TiAuZn₂ [Fm3̄m], (110) surface, 8.7 Å film
functional: SG4
workfunction: 4.32 eV

MnGeSe4 [P2/m], sheet, 2 layers
functional: r2SCAN
workfunction: 5.70 eV

HfPtZn [Cmcm], (100) surface, 6.5 Å film
functional: SG4
workfunction: 4.41 eV

Y₅SiSe₅ [C2/m], (100) surface, 6.1 Å film
functional: r²SCAN+SOC
workfunction: 3.50 eV

FeIr₂ [P3̄m1], (112̄0) surface, 5.3 Å film
functional: HSE06
workfunction: 4.60 eV

TaNiSi [R3̄m], (112̄0) surface, 3.9 Å film
functional: r2SCAN
workfunction: 4.36 eV

NbRh3 [Pm-3m], (111) surface, 8.9 Å film
functional: PBEsol
workfunction: 5.04 eV

Nb₂TiSe₆ [C2/m], 2D slab, 2 layers
functional: MS-PBEl
workfunction: 5.01 eV

Zr₆N₅ [C2/m], (110) surface, 4.6 Å film
functional: PBEsol
workfunction: 3.43 eV

Sc₂TiRu₃Si₃ [Amm2], (010) surface, 5.8 Å film
functional: PBEsol
workfunction: 3.89 eV

RhPd [P3̄m1], (0001) surface, 8.9 Å film
functional: TM
workfunction: 5.15 eV

Rh₃Co₄ [R3̄m], (112̄0) surface, 6.5 Å film
functional: LDA
workfunction: 4.46 eV